Computed values

- LiC6 (P6/mmm, #191), Ni atom occupying a Li lattice site (Ni_Li), under -3% of biaxial strain in the (0001) plane, 1 in 6: PBEsol density of states within about 0.4 eV of the Fermi level 0.152 states/eV per atom
- Ta3NbC4 (I4/mmm, #139): r2SCAN density of states within about 0.4 eV of the Fermi level 0.309 states/eV per atom